- trigonal Zr2TiSn2Se10 (P3m1): PET-MAD-S 1.6+D3(BJ) (machine-learned potential) bulk modulus B_0 36 GPa
- tetragonal FePtPdNi (I-4m2): SevenNet-l3i5 (machine-learned potential) bulk modulus B_0 193 GPa
- monoclinic TaNb3Co2Si4 (C2): PET-OMat-S (machine-learned potential) bulk modulus B_0 205 GPa
- tetragonal MnFe2Pt2Pd (P4/mmm): PET-OMat-S (machine-learned potential) bulk modulus B_0 163 GPa